DFT results

When SnSi6Ge7 in C2 (-1% isotropic strain within the (100) plane) is calculated with PBEsol, the unit-cell parameter a is 12.62 angstrom, the lattice parameter b is 5.561 angstrom, the cell length c is 8.789 angstrom, the crystal density is 4.322 g/cm^3, the mean nearest-neighbour (NN) spacing is 2.402 angstrom and the minimum first-shell coordination distance d_min of Si is 2.384 angstrom.